compound	system	theory	remark	avg. ΔBE(Zn 2p) (5 Zn sites, vs. mean Zn BE of the defect-free film) [eV]	minimum Zn 2p core-level binding-energy shift over 5 Zn sites (relative to the Zn mean in the defect-free film) [eV]	maximum ΔEB(Zn 2p) over 5 Zn-occupied sites, referenced to the mean for Zn in the defect-free film [eV]	1σ scatter in ΔEB(Zn 2p) over 5 sites where the atom is Zn [eV]
amorphous InGaZnO4 of low density (5.24 g/cm³)	nearest metal to an H on metal at an O vacancy holding two H (charge 0)	r2SCAN ΔSCF	not checked against measurements; a learned potential made the glass; most sites include a lasting rearrangement of the glass	0.07	-0.29	0.67	0.37